Calculations on *SiClN(CH₃)₂ → *SiN(CH₃)₂ + *Cl on the Si/Ti-terminated Ti₅Si₃(0001) facet with optB88-vdW//rev-vdW-DF2 (remark: not checked against measurements; the program warned about an electronic state) yield a reaction energy E_rxn, non-interacting separate adsorbates of -0.89 eV. Calculations on the reaction [C6H6N]* + Hf(MeCp)2Me(OMe) → Me* + [C6H6N]Hf(MeCp)2(OMe) (Hf(MeCp)2Me(OMe) = methoxo(methyl)bis(methylcyclopentadienyl)hafnium) at a full inhibitor layer of aniline (bound by aniline → C6H6N* + ½ H2; 5.4 per nm²), less one molecule per cell, on clean Cu(111) (surface cell area 1.48 nm²) with optB88-vdW//r2SCAN+rVV10 (remark: not checked against measurements; a surface atom is drawn up, over an unknown barrier; the separated products may be too high) yield an overall reaction energy, separated reactants to separated products of 1.48 eV. With ωB97M-V//r2SCAN+rVV10, we obtain for the reaction TiCl4 → TiCl3* + Cl* on amorphous HfO2 with 6.7 OH per nm² (1.19 nm² cell) (remark: not checked against measurements; one patch of a glass that a learned potential made; other bonds change too) a ΔE_rxn (separated reactants → adsorbed products) of -1.93 eV. With optB88-vdW//rev-vdW-DF2, we obtain for the reaction SiCl3F* → SiCl2F* + Cl* on Si-terminated NbSi2(10-12) (remark: not checked against measurements) a reaction energy E_rxn, non-interacting separate adsorbates of -0.97 eV. Calculations on dissociation of adsorbed NiCl₂ into NiCl* and Cl* on Si-terminated NiSi₂(111) with optB88-vdW//rev-vdW-DF2 (remark: this method puts whole depositions too far uphill) yield a reaction energy E_rxn, non-interacting separate adsorbates of -0.81 eV. With r2SCAN+rVV10//rev-vdW-DF2, we obtain for COH(a) → OH(a) + C(a) on the ruthenium (101̄5) surface (remark: not checked against measurements) a reaction energy E_rxn, non-interacting separate adsorbates of -1.07 eV. With r2SCAN+rVV10, we obtain for the reaction Si-O + HF → Si-F + H-O of one molecule with one Si-O bond in organosilicate glass (SiCOH) in porous form (methyl:Si = 2:3, cell formula Si₂₇C₁₈O₄₅H₅₄) (at one 1.63 Å bond in a bridge with Si–O–Si angle 138°, chosen for an energetically low product, nearest neighbours 3 O and 1 C for the attacked Si and 2 Si for the leaving O) (remark: this method missed its lab check on reaction energies; the glass is a bond-switching model) a reaction energy ΔE referenced to the isolated molecule and the bare glass, negative if favorable of -0.67 eV. Calculations on the reaction [C4H7O]* + Mo(NtBu)2(NMe2)2 → NMe2* + [C4H7O]Mo(NtBu)2(NMe2)* (Mo(NtBu)2(NMe2)2 = bis(tert-butylimido)bis(dimethylamido)molybdenum) at a full inhibitor layer of butanal (bound by butanal → C4H7O* + ½ H2; 4.0 per nm²) on clean W(110) (surface cell area 1.48 nm²) with r2SCAN+rVV10 (remark: not checked against measurements) yield a ΔE_rxn (separated reactants → adsorbed products) of 1.39 eV. Calculations on dissociation of adsorbed CH₃CHCH₂ into CH₃CHCH* and H* on Si-terminated TaSi₂(101̄2) with r2SCAN+rVV10//rev-vdW-DF2 (remark: not checked against measurements) yield a reaction energy E_rxn, non-interacting separate adsorbates of -0.14 eV. With r2SCAN+rVV10//rev-vdW-DF2, we obtain for the reaction CHCHCHCHCH* → CHCHCH* + C2H2* on Si-terminated MnP-type RhSi(011) (axes b < a < c) (remark: not checked against measurements) a reaction energy E_rxn, non-interacting separate adsorbates of -0.10 eV. With r2SCAN+rVV10//rev-vdW-DF2, we obtain for the reaction CH3CC* → CH2CC* + H* on Ru/Si-terminated CsCl-type RuSi(110) (remark: not checked against measurements) a reaction energy E_rxn, non-interacting separate adsorbates of 0.56 eV. Calculations on dissociation of adsorbed CH₂CC into CHCC* and H* on Al-terminated Al₃Ta(110) with optB88-vdW//rev-vdW-DF2 (remark: not checked against measurements) yield a reaction energy E_rxn, non-interacting separate adsorbates of -0.13 eV.